| Compound | System | Method | Remark | Result |
|---|---|---|---|---|
| amorphous quaternary In-Sn-Zn-O oxide, In:Sn:Zn = 4:1:1 by atom count | - | r2SCAN meta-GGA | a learned potential made the glass; not checked against measurements | mean net Bader charge of In 1.94 e; mean net Bader charge of Sn 2.53 e; mean net Bader charge of Zn 1.31 e; mean net Bader charge of O -1.29 e |
| non-polar orthorhombic (Pbcn) ZrO2 with In on 6.25% of the cation sites and Ta on 6.25% of the cation sites | stress-free, one quasi-random Zr28In2Ta2O64 cell | r²SCAN+rVV10 | - | average Bader charge per In atom 2.03 e; average Bader charge per Zr atom 2.70 e; average Bader charge per Ta atom 3.05 e; average Bader charge per O atom -1.34 e |